{"formula": "Ba6Bi2AsS", "sg": "P21/c, #14", "xc": "r2SCAN+rVV10", "states at Fermi level with spin-orbit coupling [per eV per atom]": 0.38}
{"formula": "TiOsGe", "sg": "Ima2", "xc": "r2SCAN", "states at Fermi level with spin-orbit coupling [per eV per atom]": 0.28}
{"formula": "Ga4Sn", "sg": "I4/mmm, #139", "xc": "r2SCAN", "states at Fermi level with spin-orbit coupling [per eV per atom]": 0.37}
{"formula": "ordered Ta1.5Nb0.5Mo", "sg": "P4/mmm, #123", "xc": "r2SCAN", "states at Fermi level with spin-orbit coupling [per eV per atom]": 0.93}
{"formula": "BaIn2Sn6", "sg": "Immm, #71", "xc": "r2SCAN", "states at Fermi level with spin-orbit coupling [per eV per atom]": 0.43}
{"formula": "Ni5CoTe12", "sg": "C2/m, #12", "xc": "r2SCAN+rVV10", "states at Fermi level with spin-orbit coupling [per eV per atom]": 0.46}
{"formula": "ZrTi3C2Sb2", "sg": "P3m1, #156", "xc": "r2SCAN", "states at Fermi level with spin-orbit coupling [per eV per atom]": 0.64}
{"formula": "Au6SnSb2", "sg": "Fdd2, #43", "xc": "r2SCAN", "states at Fermi level with spin-orbit coupling [per eV per atom]": 0.33}